Li₄EuP₂ (#166) by r2SCAN+U → valence energy difference E(3+) − E(2+) 1.07 eV per ion, volumetric shrinkage −ΔV/V on valence change from 2+ to 3+ 8.0 %
Eu₂NBr (#166) by r2SCAN+U → valence energy difference E(3+) − E(2+) 1.01 eV per ion, volumetric shrinkage −ΔV/V on valence change from 2+ to 3+ 11.9 %
Eu2H2O (P-3m1) by r2SCAN+U → valence energy difference E(3+) − E(2+) 0.68 eV per ion, volumetric shrinkage −ΔV/V on valence change from 2+ to 3+ 15.8 %